Relaxed structures from a DFT study of S on C's site at the Lomer edge dislocation in C (Fd-3m)

They can include metastable forms and reference structures, such as a clean host or a free molecule. Learned potentials proposed many of the starting structures, and made any amorphous part.

The defect in the dipole's cell (C559S), relaxed in r2SCAN:
560
Lattice="12.608 -12.6352 -1.2587 12.6073 12.6352 1.2585 0 0 10.0687" pbc="T T T"
C 12.608 -11.259 -0.009
C 13.983 -10.368 -0.008
C 11.469 -10.326 -0.007
C 12.907 -7.662 -0.003
C 15.445 -7.683 -0.001
C 7.972 -7.566 -0.005
C 10.433 -7.628 -0.004
C 11.685 -6.756 -0.003
C 14.189 -6.767 -0.001
C 16.75 -6.778 0.002
C 6.718 -6.733 -0.006
C 9.22 -6.739 -0.004
C 5.479 -4.228 -0.009
C 7.961 -4.232 -0.005
C 10.398 -4.134 -0.002
C 12.866 -4.071 0
C 15.412 -4.033 0.002
C 18.016 -3.971 0.005
C 20.64 -3.973 0.01
C 6.721 -3.433 -0.007
C 4.309 -3.298 -0.013
C 9.134 -3.307 -0.003
C 11.558 -3.193 0
C 14.064 -3.15 0.002
C 16.649 -3.089 0.003
C 22.008 -3.089 0.008
C 19.329 -2.999 0.007
C 7.524 -0.853 -0.003
C 5.928 -0.844 -0.008
C 9.95 -0.555 0.004
C 0.986 -0.457 -0.012
C 3.505 -0.531 -0.014
C 12.464 -0.48 0.004
C 15 -0.428 0.003
C 23.659 -0.412 -0.003
C 17.608 -0.312 0.002
C 21.053 -0.309 0.001
C 12.473 -12.141 1.246
C 5.467 -5.064 1.25
C 4.382 -2.428 1.244
C 5.643 -1.67 1.249
C 3.328 -1.413 1.238
C 2.541 1.328 1.247
C 15.65 8.51 1.243
C 14.495 9.456 1.24
C 14.066 -9.476 1.253
C 11.558 -9.436 1.253
C 12.866 -8.557 1.254
C 15.412 -8.594 1.256
C 10.398 -8.497 1.254
C 6.72 -5.899 1.252
C 9.221 -5.893 1.255
C 11.685 -5.874 1.256
C 14.189 -5.86 1.258
C 16.752 -5.85 1.262
C 19.329 -5.848 1.268
C 7.974 -5.067 1.254
C 10.435 -5.003 1.256
C 12.908 -4.967 1.258
C 15.446 -4.944 1.26
C 18.035 -4.904 1.264
C 6.724 -2.625 1.252
C 9.07 -2.443 1.257
C 11.469 -2.302 1.26
C 13.98 -2.256 1.261
C 16.584 -2.185 1.262
C 22.079 -2.182 1.264
C 19.331 -2.075 1.264
C 7.811 -1.679 1.255
C 10.131 -1.44 1.26
C 12.606 -1.365 1.262
C 15.141 -1.312 1.261
C 23.523 -1.297 1.254
C 17.776 -1.189 1.261
C 20.888 -1.187 1.262
C 5.179 1.201 1.252
C 8.273 1.175 1.268
C 10.909 1.297 1.269
C 13.446 1.353 1.266
C 15.921 1.431 1.261
C 22.738 1.444 1.254
C 18.243 1.675 1.257
C 20.415 1.678 1.256
C 6.708 2.071 1.262
C 3.978 2.195 1.252
C 9.456 2.166 1.276
C 12.07 2.242 1.272
C 14.583 2.292 1.265
C 16.982 2.437 1.257
C 21.674 2.445 1.255
C 19.328 2.626 1.256
C 5.423 4.908 1.263
C 8.008 4.897 1.274
C 10.592 4.929 1.286
C 13.137 4.961 1.27
C 15.611 5.004 1.254
C 18.072 5.068 1.253
C 6.717 5.846 1.268
C 9.289 5.843 1.28
C 11.851 5.853 1.289
C 14.358 5.876 1.254
C 16.823 5.896 1.251
C 10.634 8.6 1.272
C 13.178 8.57 1.252
C 11.982 9.495 1.255
C 12.611 -11.259 2.508
C 13.984 -10.368 2.509
C 11.47 -10.327 2.511
C 12.908 -7.662 2.514
C 15.446 -7.683 2.516
C 7.973 -7.566 2.513
C 10.434 -7.629 2.513
C 11.685 -6.756 2.514
C 14.189 -6.767 2.516
C 16.752 -6.778 2.519
C 6.72 -6.733 2.511
C 9.221 -6.739 2.513
C 5.484 -4.226 2.507
C 7.964 -4.232 2.512
C 10.399 -4.134 2.515
C 12.867 -4.071 2.517
C 15.413 -4.033 2.519
C 18.019 -3.971 2.523
C 20.647 -3.972 2.528
C 6.725 -3.432 2.51
C 4.319 -3.292 2.502
C 9.136 -3.307 2.515
C 11.559 -3.193 2.517
C 14.065 -3.15 2.519
C 16.651 -3.089 2.52
C 22.019 -3.087 2.527
C 19.334 -2.999 2.524
C 7.527 -0.853 2.514
C 5.933 -0.841 2.508
C 9.951 -0.554 2.521
C 3.526 -0.511 2.494
C 12.465 -0.479 2.521
C 0.997 -0.443 2.497
C 15 -0.428 2.52
C 23.664 -0.408 2.508
C 17.608 -0.312 2.519
C 21.057 -0.31 2.518
C 5.01 0.324 2.504
C 8.444 0.303 2.521
C 2.408 0.449 2.499
C 11.053 0.416 2.524
C 13.588 0.468 2.522
C 16.102 0.544 2.519
C 22.561 0.559 2.511
C 18.531 0.848 2.516
C 20.131 0.849 2.516
C 6.716 2.998 2.523
C 4.043 3.098 2.514
C 9.395 3.079 2.533
C 11.984 3.143 2.53
C 14.491 3.188 2.522
C 16.915 3.304 2.514
C 21.74 3.309 2.513
C 19.328 3.435 2.514
C 5.406 3.975 2.52
C 8.027 3.965 2.53
C 10.634 4.026 2.539
C 13.182 4.068 2.529
C 15.649 4.133 2.515
C 18.086 4.232 2.512
C 20.568 4.234 2.513
C 16.826 6.745 2.508
C 9.297 6.779 2.536
C 11.861 6.773 2.541
C 14.364 6.765 2.508
C 15.617 7.64 2.504
C 8.017 7.729 2.53
C 10.607 7.689 2.536
C 13.145 7.678 2.507
C 12.076 10.395 2.509
C 14.596 10.359 2.492
C 13.456 11.294 2.502
C 3.351 -1.387 3.738
C 13.203 8.592 3.743
C 14.519 9.481 3.743
C 12.474 -12.144 3.765
C 14.066 -9.477 3.771
C 11.559 -9.437 3.771
C 12.866 -8.557 3.772
C 15.412 -8.595 3.773
C 10.398 -8.498 3.772
C 6.722 -5.898 3.769
C 9.222 -5.893 3.772
C 11.686 -5.874 3.774
C 14.19 -5.861 3.775
C 16.753 -5.851 3.778
C 19.33 -5.849 3.784
C 5.472 -5.062 3.767
C 7.976 -5.066 3.771
C 10.435 -5.003 3.773
C 12.908 -4.967 3.775
C 15.446 -4.945 3.777
C 18.036 -4.904 3.781
C 6.728 -2.624 3.769
C 4.391 -2.419 3.757
C 9.071 -2.443 3.774
C 11.47 -2.302 3.777
C 13.98 -2.256 3.778
C 16.584 -2.185 3.779
C 22.091 -2.185 3.782
C 19.335 -2.076 3.781
C 5.649 -1.667 3.765
C 7.814 -1.678 3.772
C 10.133 -1.44 3.777
C 12.606 -1.365 3.779
C 15.141 -1.312 3.778
C 23.53 -1.285 3.763
C 17.776 -1.189 3.779
C 20.894 -1.189 3.78
C 5.177 1.2 3.77
C 8.275 1.179 3.78
C 2.543 1.328 3.765
C 10.91 1.301 3.782
C 13.446 1.355 3.78
C 15.921 1.432 3.777
C 22.74 1.443 3.771
C 18.244 1.674 3.774
C 20.417 1.677 3.774
C 6.711 2.073 3.778
C 3.978 2.194 3.771
C 9.462 2.174 3.785
C 12.07 2.246 3.784
C 14.582 2.294 3.779
C 16.984 2.436 3.773
C 21.676 2.443 3.772
C 19.329 2.625 3.773
C 5.425 4.908 3.78
C 8.014 4.901 3.789
C 10.605 4.944 3.8
C 13.143 4.969 3.789
C 15.615 5.004 3.771
C 18.074 5.068 3.77
C 6.721 5.847 3.785
C 9.299 5.85 3.795
C 11.869 5.869 3.809
C 14.366 5.882 3.771
C 16.828 5.897 3.768
C 15.662 8.52 3.756
C 10.65 8.606 3.791
C 11.999 9.507 3.766
C 12.61 -11.262 5.027
C 13.982 -10.37 5.028
C 11.47 -10.328 5.029
C 12.907 -7.662 5.031
C 15.444 -7.684 5.033
C 7.973 -7.566 5.03
C 10.434 -7.629 5.031
C 11.685 -6.756 5.032
C 14.189 -6.768 5.033
C 16.75 -6.779 5.036
C 6.719 -6.733 5.028
C 9.221 -6.739 5.031
C 5.489 -4.225 5.024
C 7.965 -4.231 5.03
C 10.4 -4.134 5.033
C 12.866 -4.071 5.034
C 15.413 -4.033 5.036
C 18.019 -3.972 5.039
C 20.65 -3.978 5.046
C 6.728 -3.432 5.028
C 4.329 -3.289 5.018
C 9.137 -3.307 5.032
C 11.559 -3.193 5.035
C 14.065 -3.15 5.036
C 16.651 -3.089 5.037
C 22.034 -3.096 5.049
C 19.335 -3 5.041
C 7.527 -0.852 5.032
C 5.931 -0.842 5.027
C 9.952 -0.553 5.036
C 3.518 -0.518 5.018
C 12.465 -0.479 5.037
C 0.999 -0.444 5.017
C 15 -0.428 5.037
C 23.669 -0.411 5.027
C 17.608 -0.313 5.036
C 21.058 -0.31 5.035
C 5.007 0.321 5.027
C 8.445 0.305 5.036
C 2.404 0.445 5.022
C 11.053 0.418 5.039
C 13.588 0.469 5.038
C 16.102 0.544 5.036
C 22.563 0.556 5.031
C 18.531 0.847 5.033
C 20.132 0.848 5.033
C 6.716 2.997 5.038
C 4.042 3.097 5.032
C 9.394 3.075 5.042
C 11.982 3.138 5.043
C 14.491 3.185 5.037
C 16.917 3.301 5.029
C 21.741 3.309 5.031
C 19.328 3.434 5.031
C 5.406 3.974 5.037
C 8.026 3.963 5.044
C 10.627 4.014 5.048
C 13.18 4.062 5.043
C 15.653 4.126 5.027
C 18.086 4.231 5.029
C 20.568 4.234 5.03
C 16.832 6.747 5.023
C 14.377 6.778 5.019
C 15.628 7.648 5.016
C 8.022 7.728 5.047
C 13.187 7.727 4.996
C 12.091 10.428 5.008
C 14.649 10.421 4.98
C 13.479 11.322 5.003
C 9.303 6.777 5.055
C 11.875 6.793 5.086
C 10.623 7.689 5.06
C 13.344 8.792 6.123
C 12.039 9.556 6.25
C 14.58 9.556 6.213
C 12.469 -12.148 6.286
C 14.065 -9.477 6.288
C 11.558 -9.437 6.288
C 12.866 -8.558 6.289
C 15.411 -8.595 6.291
C 10.397 -8.498 6.289
C 6.718 -5.898 6.287
C 9.221 -5.893 6.289
C 11.685 -5.874 6.291
C 14.188 -5.861 6.292
C 16.749 -5.851 6.296
C 19.318 -5.851 6.302
C 5.466 -5.062 6.283
C 7.973 -5.066 6.288
C 10.434 -5.003 6.291
C 12.907 -4.967 6.292
C 15.444 -4.945 6.294
C 18.029 -4.906 6.298
C 6.724 -2.624 6.287
C 4.383 -2.426 6.28
C 9.07 -2.442 6.291
C 11.469 -2.302 6.294
C 13.98 -2.256 6.295
C 16.584 -2.185 6.296
C 22.087 -2.188 6.298
C 19.333 -2.077 6.297
C 5.643 -1.669 6.286
C 7.811 -1.678 6.29
C 3.332 -1.408 6.28
C 10.132 -1.439 6.294
C 12.606 -1.365 6.295
C 15.141 -1.311 6.295
C 23.531 -1.296 6.287
C 17.776 -1.189 6.295
C 20.893 -1.189 6.295
C 5.174 1.198 6.289
C 8.275 1.179 6.296
C 2.54 1.325 6.285
C 10.909 1.299 6.299
C 13.445 1.354 6.297
C 15.921 1.431 6.294
C 22.74 1.442 6.289
C 18.244 1.674 6.291
C 20.416 1.677 6.291
C 6.711 2.072 6.295
C 3.977 2.193 6.289
C 9.46 2.171 6.301
C 12.069 2.243 6.301
C 14.582 2.292 6.296
C 16.982 2.436 6.291
C 21.675 2.443 6.289
C 19.328 2.626 6.29
C 5.423 4.907 6.296
C 8.006 4.895 6.304
C 10.581 4.908 6.309
C 13.131 4.947 6.308
C 15.617 4.991 6.277
C 18.073 5.068 6.287
C 6.715 5.845 6.301
C 9.283 5.836 6.311
C 11.821 5.806 6.337
C 14.366 5.857 6.268
C 16.825 5.896 6.281
C 15.675 8.535 6.261
C 10.682 8.577 6.317
S 12.966 7.696 7.414
C 12.608 -11.263 7.545
C 13.981 -10.371 7.545
C 11.469 -10.328 7.546
C 12.906 -7.662 7.548
C 7.971 -7.566 7.547
C 10.433 -7.629 7.548
C 11.684 -6.756 7.549
C 6.716 -6.733 7.545
C 9.22 -6.739 7.547
C 5.476 -4.228 7.542
C 7.96 -4.232 7.547
C 10.398 -4.134 7.55
C 6.72 -3.433 7.545
C 4.306 -3.298 7.537
C 9.134 -3.307 7.549
C 7.525 -0.852 7.549
C 5.928 -0.844 7.545
C 0.988 -0.455 7.541
C 3.508 -0.528 7.541
C 23.664 -0.414 7.547
C 5.005 0.319 7.546
C 2.399 0.44 7.543
C 22.56 0.554 7.548
C 20.131 0.849 7.55
C 4.041 3.096 7.55
C 16.914 3.303 7.549
C 21.74 3.308 7.548
C 19.327 3.435 7.548
C 15.647 4.127 7.546
C 18.084 4.232 7.546
C 20.567 4.234 7.547
C 14.395 6.707 7.515
C 16.823 6.747 7.537
C 15.609 7.649 7.526
C 12.095 10.409 7.538
C 14.611 10.382 7.523
C 13.463 11.304 7.536
C 15.444 -7.683 7.55
C 14.188 -6.767 7.55
C 16.748 -6.779 7.554
C 12.865 -4.071 7.552
C 15.411 -4.033 7.553
C 18.015 -3.971 7.556
C 20.635 -3.976 7.562
C 11.558 -3.193 7.552
C 14.064 -3.15 7.553
C 16.649 -3.089 7.555
C 22.006 -3.095 7.561
C 19.328 -3 7.558
C 9.95 -0.554 7.554
C 12.464 -0.479 7.555
C 15 -0.428 7.554
C 17.608 -0.312 7.553
C 21.055 -0.31 7.551
C 8.444 0.304 7.554
C 11.052 0.416 7.557
C 13.587 0.468 7.556
C 16.102 0.544 7.553
C 18.53 0.848 7.55
C 6.715 2.995 7.556
C 9.389 3.065 7.566
C 11.978 3.129 7.565
C 14.489 3.181 7.556
C 5.404 3.974 7.554
C 8.022 3.959 7.564
C 10.616 3.996 7.578
C 13.176 4.051 7.565
C 9.259 6.757 7.579
C 10.553 7.627 7.598
C 8 7.719 7.566
C 11.683 6.548 7.693
C 12.468 -12.148 8.802
C 14.065 -9.476 8.804
C 11.557 -9.436 8.805
C 12.865 -8.557 8.806
C 15.411 -8.594 8.807
C 10.397 -8.497 8.806
C 6.717 -5.899 8.804
C 9.22 -5.893 8.806
C 11.684 -5.874 8.808
C 14.188 -5.86 8.81
C 16.75 -5.851 8.813
C 19.323 -5.85 8.82
C 5.463 -5.064 8.801
C 7.972 -5.067 8.805
C 10.434 -5.003 8.808
C 12.907 -4.967 8.809
C 15.444 -4.944 8.812
C 18.031 -4.905 8.816
C 6.721 -2.625 8.804
C 4.376 -2.432 8.798
C 9.068 -2.443 8.808
C 11.468 -2.302 8.811
C 13.979 -2.256 8.812
C 16.583 -2.185 8.813
C 22.074 -2.184 8.815
C 19.328 -2.075 8.815
C 5.638 -1.672 8.802
C 7.809 -1.679 8.807
C 3.321 -1.419 8.797
C 10.13 -1.44 8.812
C 12.605 -1.365 8.813
C 15.14 -1.311 8.813
C 23.515 -1.294 8.811
C 17.775 -1.189 8.813
C 20.885 -1.187 8.812
C 5.174 1.197 8.806
C 8.273 1.176 8.816
C 2.538 1.323 8.802
C 10.908 1.296 8.819
C 13.445 1.352 8.816
C 15.921 1.431 8.812
C 22.738 1.441 8.806
C 18.243 1.675 8.809
C 20.415 1.677 8.808
C 6.71 2.071 8.814
C 3.976 2.192 8.806
C 9.457 2.166 8.824
C 12.068 2.239 8.822
C 14.582 2.291 8.815
C 16.981 2.437 8.809
C 21.674 2.443 8.806
C 19.328 2.626 8.807
C 5.42 4.907 8.815
C 7.998 4.889 8.829
C 13.121 4.932 8.832
C 15.606 4.998 8.805
C 18.069 5.069 8.803
C 6.71 5.842 8.82
C 9.267 5.82 8.843
C 14.343 5.864 8.807
C 16.818 5.897 8.801
C 15.641 8.509 8.793
C 10.621 8.582 8.831
C 11.967 9.516 8.815
C 14.497 9.468 8.79
C 10.556 4.869 8.875
C 11.785 5.752 8.895
C 13.163 8.632 8.865
C 5.007 0.32 10.061
C 8.443 0.303 10.073
C 2.399 0.44 10.058
C 11.052 0.415 10.076
C 13.588 0.467 10.074
C 16.102 0.544 10.071
C 22.558 0.557 10.066
C 18.53 0.848 10.068
C 20.13 0.85 10.068
C 6.713 2.995 10.076
C 4.041 3.097 10.066
C 9.383 3.058 10.096
C 11.978 3.127 10.087
C 14.49 3.181 10.077
C 16.913 3.304 10.066
C 21.739 3.309 10.064
C 19.326 3.435 10.065
C 5.403 3.974 10.072
C 8.017 3.955 10.086
C 10.606 3.987 10.108
C 13.18 4.05 10.086
C 15.646 4.129 10.067
C 18.084 4.233 10.064
C 20.567 4.234 10.064
C 11.832 6.743 10.101
C 16.82 6.744 10.058
C 9.282 6.766 10.091
C 14.352 6.762 10.056
C 15.607 7.637 10.054
C 8.009 7.725 10.082
C 10.59 7.675 10.092
C 13.125 7.663 10.071
C 12.06 10.403 10.071
C 14.587 10.356 10.053
C 13.449 11.292 10.057
